Computed values

Crystal & Symmetry & Case & Functional & Remark & Electron effective mass [electron masses] \\
\hline
K2BiSbO6 & R3 & - & PBE & - & 0.52 \\
ordered ZnS0.8Te0.2 & I-4m2 & - & PBEsol & - & 0.15 \\
Sc5AlIn2N8 & P2 & - & PBEsol & - & 0.45 \\
Mg2SnSiP4 & I-4 & - & GLLB-SC & - & 0.51 \\
orthorhombic SnSe & Pnma & sheet, layer number N = 1 & rev-vdW-DF2 & doubtful & 0.12 \\
W3MoSe4Te3S & Pm & - & PBE+D3(BJ) & doubtful & 0.46 \\
TaNbP2O10 & P4mm & - & WC & - & 1.39 \\
Hf3S4Se2 & C2/m & sheet, layer number N = 1 & rev-vdW-DF2 & doubtful & 0.40 \\